Calculated properties

The initial uptake of bis(ethylbenzene)molybdenum with no inhibitor on bare Mo(110) vs. amorphous Al₂O₃ with 7.2 F per nm² (precursor at 10 Pa) was studied in transition-state theory on optB88-vdW//r2SCAN+rVV10 (no better than guessing on published processes) (remark: r2SCAN+rVV10 missed its lab check on sticking probabilities; first steps on ideal surfaces, not a film's selectivity; one patch of a glass that a learned potential made; the limits are for a further step that takes 1 s or no time; the slab has a lower form; this approach missed its lab check on selectivity; uptake on Mo(110) may be too high; uptake on fluorinated Al2O3 is rough), where its lower limit of log10 of the uptake rate on Mo(110) divided by that on fluorinated Al₂O₃ at 150 °C equals 0.0 and its upper bound of lg(r(Mo(110))/r(F-terminated Al₂O₃)) at T = 150 °C equals 15.7.